First-principles data

When cubic ScF₃(110)/rhombohedral KPrO₂(0001) is calculated with r2SCAN+rVV10 with HSE06 band edges (remark: 4f levels left out), the valence-band edge of ScF₃ above that of KPrO₂ is -7.32 eV and the conduction-band edge of ScF₃ above that of KPrO₂ is -3.55 eV.
When tetragonal CdSnP₂(101)/tetragonal ZnSnAs₂(101), coincidence cell 3 is calculated with HSE06 hybrid DFT (remark: not checked against measurements), the valence-band edge of CdSnP₂ above that of ZnSnAs₂ is -0.42 eV and the conduction-band edge of CdSnP₂ above that of ZnSnAs₂ is 0.12 eV.